First-principles data

Crystal, System, Functional, Remark, Defect level (+3/+2) above EV of a-In3GaZn2O8 [eV]
"missing O atom with H added, near the boundary of amorphous HfO2 on amorphous In3GaZn2O8", 1.2 Å into the amorphous In3GaZn2O8 from interface 1, r²SCAN, one site in one model; the glass itself may hold the carrier; the passivant doesn't stay bonded at the defect; a nearby site is lower; a lower state of another sort isn't counted; includes a wider rearrangement of the stack; its depth differs with its charge; the same calculation in HSE06 missed its lab check, 0.37